DFT results

## Au3Ag3Sn2 (P4mm), at 10 GPa
r²SCAN results
density of electronic states g(E) within roughly 0.2 eV on either side of the Fermi level: 0.258 states/eV per atom

## PtCo$_3$Si$_4$ (platinum cobalt silicide) (R3, #146)
TPSS results
density of electronic states g(E) within roughly 0.2 eV on either side of the Fermi level: 0.436 states/eV per atom

## rocksalt zirconium(III) nitride (Fm$\bar{3}$m, #225), -0.8% uniaxial strain along [110]
rev-vdW-DF2 results
density of electronic states g(E) within roughly 0.2 eV on either side of the Fermi level: 0.330 states/eV per atom
⟨v$_F$⟩: 10.22 10⁵ m/s
strain energy: 0.769 meV/atom
longitudinal stress in uniaxial tension (+) or compression (−): -2.659 GPa

## half-Heusler BiPtDy, -0.5% biaxial strain in the (001) plane
GGA-PBE results
remark: doubtful: the cells may be in different spin or electronic states, so their differences needn't come from the stated change
density of electronic states g(E) within roughly 0.2 eV on either side of the Fermi level: 2.099 states/eV per atom
⟨v$_F$⟩: 0.770 10⁵ m/s
near-E$_F$ spin polarization: -88.91 %
max. atomic spin moment m$_s$: 4.719 Bohr magnetons
strain energy: -33.07 meV/atom
mean in-plane stress (negative in compression): -0.623 GPa

## intermetallic NiW (R$\bar{3}$m, #166), on the lattice of NiFe
PW91 results
density of electronic states g(E) within roughly 0.2 eV on either side of the Fermi level: 0.846 states/eV per atom
⟨v$_F$⟩: 5.388 10⁵ m/s
max. atomic spin moment m$_s$: 0.000 Bohr magnetons

## NiCoGeS$_4$ (Cm, #8), on the lattice of CoNiSnS4
GGA-PBE results
density of electronic states g(E) within roughly 0.2 eV on either side of the Fermi level: 0.439 states/eV per atom

## intermetallic MnNi$_2$Co (P3m1, #156)
GGA-PBEsol results
remark: doubtful
density of electronic states g(E) within roughly 0.2 eV on either side of the Fermi level: 1.449 states/eV per atom

## AlScTe$_2$H$_2$ (Pmm2, #25), at 12 GPa
GGA-PBEsol results
density of electronic states g(E) within roughly 0.2 eV on either side of the Fermi level: 0.180 states/eV per atom

## ordered CdSe$_{0.75}$S$_{0.25}$ (Pm$\bar{3}$m, #221), +2% biaxial strain in the (001) plane, other dimensions held
LDA results
remark: doubtful
density of electronic states g(E) within roughly 0.2 eV on either side of the Fermi level: 0.197 states/eV per atom

## intermetallic AuCuSn$_2$ (P$\bar{3}$m1, #164), +1.6% biaxial strain in the (0001) plane
LDA results
density of electronic states g(E) within roughly 0.2 eV on either side of the Fermi level: 0.314 states/eV per atom
⟨v$_F$⟩: 11.64 10⁵ m/s
strain energy: 5.694 meV/atom
mean in-plane stress (negative in compression): 2.734 GPa

## intermetallic AgCuCoSn (F$\bar{4}$3m, #216)
LDA (VWN) results
density of electronic states g(E) within roughly 0.2 eV on either side of the Fermi level: 0.740 states/eV per atom
⟨v$_F$⟩: 4.544 10⁵ m/s
max. atomic spin moment m$_s$: 0.000 Bohr magnetons

## intermetallic TaW$_5$ (Cmmm, #65), at 3 GPa
GGA-PBEsol results
density of electronic states g(E) within roughly 0.2 eV on either side of the Fermi level: 0.402 states/eV per atom

## PbSi$_2$CGe$_2$ (Imm2, #44)
GGA-PBEsol results
density of electronic states g(E) within roughly 0.2 eV on either side of the Fermi level: 0.035 states/eV per atom

## intermetallic Sc$_2$V$_2$PdCu (P4/mmm, #123)
WC results
density of electronic states g(E) within roughly 0.2 eV on either side of the Fermi level: 0.844 states/eV per atom

## tantalum(III) nitride (TaN) (P6$_3$/mmc, #194)
r²SCAN results
density of electronic states g(E) within roughly 0.2 eV on either side of the Fermi level: 0.237 states/eV per atom

## intermetallic LaVMo$_2$ (P2/m, #10), on the lattice of HfVMo2
GGA-PBE results
density of electronic states g(E) within roughly 0.2 eV on either side of the Fermi level: 0.999 states/eV per atom
⟨v$_F$⟩: 3.299 10⁵ m/s